Simulation summary

r²SCAN run on Ga2PAs (space group P-4m2) finished: lattice constant a = 3.930 Å, lattice constant c = 11.12 Å
DFT-LDA run on Cu9 Ge1 Zn2 (space group P4/mmm, tetragonal) finished: density of states within about 0.4 eV of the Fermi level = 0.287 states/eV per atom
v2-sregTM run on Sb1 Sc2 Se1 (space group Pmmn, orthorhombic) finished: density of states within about 0.2 eV of the Fermi level = 0.478 states/eV per atom
GGA-PBEsol run on Ag1 Cu2 (space group C2/m, monoclinic), neutral Cu antisite on the Ag site (12-fold site), 36 atoms/cell (remark: doubtful: it relaxed to a cell whose proportions differ from the given one's by over 8%) finished: density of states within about 0.4 eV of the Fermi level = 0.303 states/eV per atom